{"compound": "amorphous In-Ga-Zn oxide (In:Ga:Zn = 3:2:1)", "system": "O atom (bonded to 3 In and 1 Zn; 3.25 Å from the defect) at an O vacancy (charge 0; the missing O was bonded to 1 In, 1 Ga and 1 Zn; nearest metals Zn at 1.6 Å, Ga at 1.6 Å, In at 2.2 Å, Ga at 3.2 Å and Ga at 3.7 Å)", "method": "r2SCAN", "remark": "not checked against measurements; a learned potential made the glass; with the core hole its sign may differ", "initial-state O 1s binding-energy shift (relative to its element's mean in the defect-free film) [eV]": 0.30, "initial-state O 1s binding-energy shift (relative to the same atom without the defect) [eV]": -0.09}